Calculations on C9H11FN2O5 (space group #4) with r2SCAN+rVV10 yield a conduction-band effective mass along b of 3.0 mₑ and an a-axis electron effective mass of 6.3 mₑ.

With r2SCAN+rVV10, we obtain for CuHP2O6 (space group C2/c) a mean Bader basin volume V_Bader of Cu of 15.9 Å³, a mean Bader basin volume V_Bader of H of 1.0 Å³, a mean Bader basin volume V_Bader of P of 2.8 Å³ and a mean Bader basin volume V_Bader of O of 15.2 Å³.

With r2SCAN+rVV10, we obtain for Nb2Te (space group #129) a DOS at the Fermi level of 0.74 per eV per atom.

Calculations on NiAl2Si2 (space group #71) with r²SCAN yield an average interband ε₂ between 800 and 2500 nm of 17.